gaseous MnS2⁻, quintet, anion of: manganese disulfide by ωB97X-D3(BJ) => Hirshfeld partial charge on manganese 0.16 e, minimum Hirshfeld atomic charge q(S) -0.68 e, most positive Hirshfeld charge on a single S atom -0.47 e, Hirshfeld ρ_s(Mn) 4.52, min. Hirshfeld spin on one S atom -0.56, highest sulfur atomic spin population (Hirshfeld) 0.03